{"formula": "Sn3C2Ge", "sg": "P3m1", "case": "B substituting for C (site 1 of 4), 25% B", "xc": "rev-vdW-DF2", "lattice constant a [Å]": 3.787, "lattice constant c [Å]": 19.70, "mean distance from the doped site to its 4 nearest neighbours [Å]": 2.272, "change in volume per atom [%]": 1.549}
{"formula": "PbSn3O8", "sg": "Cmmm", "xc": "GGA-PBE", "lattice constant a [Å]": 6.899, "lattice constant b [Å]": 6.924, "lattice constant c [Å]": 6.580, "density [g/cm³]": 7.305, "mean distance to the nearest neighbour [Å]": 2.099, "shortest distance between two atoms [Å]": 2.081}
{"formula": "Mo2Fe", "sg": "Fmmm", "xc": "GGA-PBE", "lattice constant a [Å]": 3.145, "lattice constant b [Å]": 4.278, "lattice constant c [Å]": 12.90, "density [g/cm³]": 9.480, "mean distance to the nearest neighbour [Å]": 2.611, "shortest distance between two atoms [Å]": 2.611}
{"formula": "ordered In0.75Ga0.25Se", "sg": "P3m1", "case": "Te_Se defect (site 4 of 4), substitution level 1/16", "xc": "PBE+D3(BJ)", "lattice constant a [Å]": 3.973, "lattice constant c [Å]": 16.62, "mean distance from the doped site to its 3 nearest neighbours [Å]": 2.795, "change in volume per atom [%]": 1.366}
{"formula": "lanthanum tritelluride (LaTe3)", "case": "nanosheet", "xc": "GGA-PBE", "lattice constant a [Å]": 4.420, "mean distance to the nearest neighbour [Å]": 3.194, "height between the outermost atoms [Å]": 9.628, "mean distance from La to its 9 nearest neighbours [Å]": 3.361}
{"formula": "AgCuAl3", "sg": "P3m1", "case": "Li_Ag defect, substitution level 1/6", "xc": "r²SCAN", "lattice constant a [Å]": 4.209, "lattice constant c [Å]": 5.194, "mean distance from the doped site to its 11 nearest neighbours [Å]": 2.658, "change in volume per atom [%]": -0.707}
{"formula": "Zn4SSeTe2", "sg": "P3m1", "xc": "GGA-PBEsol", "lattice constant a [Å]": 4.082, "lattice constant c [Å]": 13.40, "density [g/cm³]": 5.391, "mean distance to the nearest neighbour [Å]": 2.462, "shortest distance between two atoms [Å]": 2.318}
{"formula": "ordered Ta0.5Nb0.5Co3", "sg": "Fm-3m", "xc": "GGA-PBEsol", "lattice constant a [Å]": 7.171}
{"formula": "Zn2SnSiO6", "sg": "R3", "case": "Cu_Zn defect (6-fold site), substitution level 1/8", "xc": "GGA-PBE", "lattice constant a [Å]": 5.134, "lattice constant c [Å]": 13.94, "mean distance from the doped site to its 6 nearest neighbours [Å]": 2.155, "change in volume per atom [%]": -0.117}
{"formula": "boron nitride (BN)", "case": "Sn_B defect in a sheet, biaxially strained in plane by +1.6%, doped at 1 in 16", "xc": "GGA-PBEsol", "lattice constant a [Å]": 2.544, "height between the outermost atoms [Å]": 1.706, "mean distance from the doped site to its 3 nearest neighbours [Å]": 2.010, "change in area per atom [%]": 0.000}
{"formula": "Ca2MgCdN2I2", "sg": "Cmm2", "xc": "GGA-PBEsol", "lattice constant a [Å]": 7.619, "lattice constant b [Å]": 7.970, "lattice constant c [Å]": 6.687}
{"formula": "ordered CdSe0.4Te0.6", "sg": "I-4m2", "xc": "GGA-PBEsol", "lattice constant a [Å]": 4.484, "lattice constant c [Å]": 31.49, "density [g/cm³]": 5.785, "mean distance to the nearest neighbour [Å]": 2.716, "shortest distance between two atoms [Å]": 2.664}
{"formula": "GaAlO3", "case": "(0001) film, about 9 Å thick", "xc": "GGA-PBE", "lattice constant a [Å]": 4.932, "mean distance to the nearest neighbour [Å]": 1.873, "height between the outermost atoms [Å]": 6.969}
{"formula": "In2Ga4Se3S3", "sg": "Cm", "xc": "r2SCAN+D3(BJ)", "lattice constant a [Å]": 19.55, "lattice constant b [Å]": 3.743, "lattice constant c [Å]": 8.335, "β of the conventional cell [°]": 104.7}
{"formula": "α-GeTe", "sg": "R3m", "case": "Sb substituting for Ge, 6.25% Sb", "xc": "GGA-PBE", "lattice constant a [Å]": 4.237, "lattice constant c [Å]": 10.96, "mean distance from the doped site to its 3 nearest neighbours [Å]": 3.069, "change in volume per atom [%]": 0.818}
{"formula": "ordered Hf0.25Zr0.75N", "sg": "Cmmm", "case": "P_N defect (next to 2 Hf and 4 Zr), with 6.25% phosphorus", "xc": "r²SCAN", "lattice constant a [Å]": 6.542, "lattice constant b [Å]": 9.239, "lattice constant c [Å]": 3.261, "mean distance from the doped site to its 6 nearest neighbours [Å]": 2.450, "change in volume per atom [%]": 3.272}
{"formula": "Ag3In2Sn", "sg": "P4/mmm", "case": "Hg substituting for In, 1 in 8", "xc": "r²SCAN", "lattice constant a [Å]": 3.105, "lattice constant c [Å]": 12.96, "mean distance from the doped site to its 12 nearest neighbours [Å]": 3.074, "change in volume per atom [%]": -0.206}
{"formula": "Si3C2Ge", "sg": "Pm", "xc": "GGA-PBE", "lattice constant a [Å]": 6.028, "lattice constant b [Å]": 3.258, "lattice constant c [Å]": 8.230}
{"formula": "InGa2Al3P6", "sg": "Cm", "case": "Sn substituting for Ga, 1 in 6", "xc": "GGA-PBEsol", "lattice constant a [Å]": 6.783, "lattice constant b [Å]": 11.76, "lattice constant c [Å]": 6.793, "mean distance from the doped site to its 4 nearest neighbours [Å]": 2.517, "change in volume per atom [%]": 1.217}
{"formula": "zincblende gallium bismide", "case": "In_Ga defect, substitution level 1/16", "xc": "GGA-PBEsol", "lattice constant a [Å]": 6.358, "mean distance from the doped site to its 4 nearest neighbours [Å]": 2.880, "change in volume per atom [%]": 1.194}
{"formula": "Cd3S2Se", "sg": "Cm", "xc": "GGA-PBEsol", "lattice constant a [Å]": 15.43, "lattice constant b [Å]": 4.181, "lattice constant c [Å]": 9.945}
{"formula": "W2CuAl5", "sg": "Cmmm", "case": "Ni substituting for Cu, under +1.6% of biaxial strain in the (110) plane, 1 in 4", "xc": "GGA-PBE", "lattice constant a [Å]": 5.319, "lattice constant b [Å]": 5.435, "lattice constant c [Å]": 8.382, "mean distance from the doped site to its 12 nearest neighbours [Å]": 2.720, "change in volume per atom [%]": -0.199}
{"formula": "ZrTiS2Se2", "sg": "P3m1", "case": "As substituting for Se (next to 3 Zr), under -3% of biaxial strain in the (0001) plane, 25% As", "xc": "PBE+D3(BJ)", "lattice constant a [Å]": 3.456, "lattice constant c [Å]": 11.66, "mean distance from the doped site to its 3 nearest neighbours [Å]": 2.785, "change in volume per atom [%]": -0.875}
{"formula": "In2Al2SbAs3", "sg": "R3m", "xc": "GGA-PBEsol", "lattice constant a [Å]": 4.250, "lattice constant c [Å]": 41.62}